First-principles data

Y-doped polar orthorhombic HfO2 (Pca2₁) with Y on 6.25% of cation sites and charge-compensating vacancies on 1.56% of O sites, Hf30Y2O63 SQS (one configuration), (111) film, in-plane strain -1% biaxial, single domain, long axis labelled 1, polarization axis labelled 3 with its sense taken from the fluorite parent; r2SCAN+rVV10 (remark: not checked against measurements); d33,f (clamped film, out-of-plane): -2.29 pm/V